First-principles data

Pb₄Mg₂Se₅Te (P3m1) | hybrid DFT (HSE06) | volume 35.3 Å3/atom
Hg₄PbTe₅ (Imm2) | DFT (PBEsol) | volume 36.7 Å3/atom